Relaxed structures from a DFT study of a free-standing 1.13 nm thick (112) film of NbAs (I41md); 10 atomic layers, unlike faces with the top one Nb-terminated, with 3.2 F atoms/nm² adsorbed in an ordered layer on the top face

They can include metastable forms, forms that only their symmetry keeps from distorting, and reference structures, such as a clean host or a free molecule. Many lattices were held, and may come from another functional.

A film (10 As, 1 F and 10 Nb atoms), relaxed in PBEsol:
21
Lattice="4.9062 0 0 0 6.3826 0 0 0 24.4" pbc="T T F"
As 3.818 0.233 7.449
As 2.478 3.419 7.441
Nb 0.051 2.512 7.989
Nb 1.349 5.706 7.996
As 1.293 1.163 9.769
As 0.087 4.353 9.758
Nb 3.753 0.26 10.109
Nb 2.538 3.452 10.099
As 3.752 2.108 12.024
As 2.514 5.292 12.009
Nb 1.301 1.218 12.364
Nb 0.074 4.384 12.353
As 4.906 6.233 14.142
As 1.29 3.037 14.219
Nb 3.749 2.164 14.706
Nb 2.466 5.36 14.657
As 3.733 4.071 16.595
Nb 0.06 6.349 16.594
As 2.487 0.792 16.659
Nb 1.284 3.133 16.847
F 1.084 3.16 18.745

A film (10 As, 1 F and 10 Nb atoms), relaxed in PBEsol:
21
Lattice="4.9062 0 0 0 6.3826 0 0 0 24.4" pbc="T T F"
As 3.692 0.352 7.442
As 2.356 3.544 7.443
Nb 4.832 2.63 7.99
Nb 1.22 5.824 7.999
As 1.158 1.28 9.777
As 4.863 4.47 9.765
Nb 3.616 0.372 10.098
Nb 2.405 3.568 10.099
As 3.623 2.213 12.006
As 2.385 5.405 12.01
Nb 1.164 1.315 12.377
Nb 4.844 4.506 12.365
As 1.171 3.157 14.211
As 4.814 6.342 14.209
Nb 3.608 2.251 14.641
Nb 2.377 5.464 14.653
As 3.582 4.06 16.549
As 2.453 0.933 16.667
Nb 1.143 3.263 16.731
Nb 0.036 6.259 16.721
F 0.992 4.914 18.1

A film (10 As, 1 F and 10 Nb atoms), relaxed in r2SCAN:
21
Lattice="4.9062 0 0 0 6.3826 0 0 0 24.4" pbc="T T F"
As 3.747 0.339 7.399
As 2.365 3.532 7.398
Nb 4.855 2.62 7.975
Nb 1.254 5.808 7.973
As 1.202 1.268 9.764
As 0.008 4.46 9.77
Nb 3.659 0.359 10.087
Nb 2.456 3.548 10.086
As 3.669 2.197 12.03
As 2.448 5.389 12.026
Nb 1.208 1.293 12.389
Nb 0.002 4.483 12.396
As 1.235 3.125 14.263
As 4.895 6.32 14.262
Nb 3.671 2.239 14.697
Nb 2.461 5.408 14.687
As 2.485 0.83 16.616
Nb 0.017 0.018 16.797
Nb 1.108 3.029 16.79
As 3.597 4.082 16.754
F 0.177 1.669 18.192

A film (10 As, 1 F and 10 Nb atoms, net moment 2.9 μB), relaxed in r2SCAN:
21
Lattice="4.9062 0 0 0 6.3826 0 0 0 24.4" pbc="T T F"
As 3.78 0.301 7.373
As 2.333 3.494 7.373
Nb 4.816 2.612 7.979
Nb 1.296 5.802 7.978
As 1.204 1.286 9.782
As 0.004 4.477 9.784
Nb 3.662 0.378 10.084
Nb 2.453 3.567 10.084
As 3.663 2.206 12.035
As 2.452 5.399 12.03
Nb 1.207 1.3 12.392
Nb 0.002 4.489 12.396
As 1.227 3.132 14.264
As 4.899 6.322 14.267
Nb 3.666 2.243 14.697
Nb 2.468 5.41 14.686
As 2.482 0.824 16.624
Nb 1.124 3.038 16.794
As 3.6 4.077 16.752
Nb 0.014 6.381 16.802
F 0.167 1.659 18.178

A film (10 As, 1 F and 10 Nb atoms), relaxed in PBEsol:
21
Lattice="4.9062 0 0 0 6.3826 0 0 0 24.4" pbc="T T F"
As 3.614 0.298 7.402
As 2.275 3.494 7.409
Nb 4.743 2.584 7.956
Nb 1.137 5.773 7.951
As 1.097 1.232 9.721
As 4.798 4.425 9.73
Nb 3.552 0.33 10.06
Nb 2.338 3.522 10.069
As 3.574 2.172 11.971
As 2.336 5.37 11.984
Nb 1.108 1.264 12.315
Nb 4.786 4.479 12.325
As 1.178 3.113 14.106
As 4.796 6.301 14.181
Nb 3.617 2.241 14.621
Nb 2.335 5.426 14.666
As 2.341 0.951 16.549
Nb 1.122 3.235 16.558
As 3.6 4.06 16.623
Nb 4.79 0.021 16.81
F 0.057 0.129 18.708

A film (10 As, 1 F and 10 Nb atoms), relaxed in r2SCAN:
21
Lattice="4.9062 0 0 0 6.3826 0 0 0 24.4" pbc="T T F"
As 3.638 0.305 7.334
As 2.247 3.501 7.341
Nb 4.734 2.592 7.914
Nb 1.14 5.782 7.906
As 1.092 1.241 9.693
As 4.802 4.434 9.703
Nb 3.549 0.335 10.026
Nb 2.341 3.526 10.034
As 3.566 2.177 11.967
As 2.343 5.375 11.978
Nb 1.1 1.264 12.314
Nb 4.793 4.481 12.323
As 1.167 3.109 14.129
As 4.804 6.297 14.206
Nb 3.609 2.233 14.645
Nb 2.343 5.415 14.691
As 2.349 0.938 16.601
Nb 1.125 3.228 16.591
As 3.6 4.049 16.691
Nb 4.796 0.007 16.862
F 0.056 0.132 18.766

A film (10 As, 1 F and 10 Nb atoms, net moment 3 μB), relaxed in r2SCAN:
21
Lattice="4.9062 0 0 0 6.3826 0 0 0 24.4" pbc="T T F"
As 3.671 0.286 7.31
As 2.225 3.476 7.312
Nb 4.706 2.594 7.913
Nb 1.188 5.784 7.911
As 1.098 1.271 9.711
As 4.799 4.463 9.715
Nb 3.553 0.364 10.022
Nb 2.34 3.556 10.028
As 3.561 2.193 11.969
As 2.348 5.392 11.98
Nb 1.097 1.28 12.319
Nb 4.798 4.49 12.321
As 1.161 3.124 14.142
As 4.799 6.305 14.203
Nb 3.594 2.23 14.636
Nb 2.346 5.433 14.679
As 2.365 0.918 16.608
Nb 1.092 3.193 16.623
As 3.573 4.037 16.684
Nb 4.818 6.362 16.862
F 0.064 0.052 18.769
